Calculated properties

HSE predicts that orthorhombic ordered TlAuSe1.5S0.5 in Amm2 (-1.2% strain applied along the [010] axis) (remark: doubtful) has a theoretical lowest direct bandgap of 1.299 eV.
TASK gives monoclinic Li2ScRhO4 in P2/m a theoretical lowest direct bandgap of 2.008 eV.
DD-RSH-CAM predicts that tetragonal ordered Sc0.625Ga0.375N in P4mm has a theoretical lowest direct bandgap of 1.697 eV.
LDA predicts that tetragonal AgAl3P2Te2 in P-4m2 (same cell size and shape as AgAl3As2Te2) has a theoretical lowest direct bandgap of 0.745 eV.